HSE06 gives orthorhombic IrNiGe2(110) surface (No. 26) (film thickness 9.1 Å) a calculated band-gap energy of 0.00 eV.
HSE06 gives tetragonal Zr5Ru(110) surface (No. 123) (film thickness 9.2 Å) an electron work function of 3.87 eV.
HSE06 gives a neutral Pt vacancy (12-fold site) in LaPt3B (Pm) (30-atom cell) a near-Fermi-level density of states (DOS, window half-width ≈ 0.4 eV) of 0.188 states/eV per atom.
r²SCAN+SOC predicts that Ba4Au3Al (Pmm2) has a near-Fermi-level density of states (DOS, window half-width ≈ 0.4 eV) of 0.741 states/eV per atom.
PET-OMAD-S (machine-learned potential) gives a neutral rhodium interstitial (Rh_i) in orthorhombic RuRhAl12 (No. 38) (28-atom simulation cell, with respect to the elemental phases) a ΔEf of -1.28 eV.
HSE06 predicts that monoclinic ordered Ta0.25Nb1.75C (No. 8) (dopant pair: middle) (remark: doubtful: it includes the strain energy of another functional's geometry) has an energy of the pair relative to the two isolated defects of -0.080 eV.
r2SCAN gives orthorhombic MnFe2(001) surface (No. 69) (film thickness 11.9 Å) (remark: doubtful: it includes the strain energy of another functional's geometry) a surface energy per unit area of 2.70 J m-2.
HSE06 gives monoclinic Sc6Zr2O(100) surface (No. 12) (film thickness 5.8 Å) a calculated band-gap energy of 0.00 eV.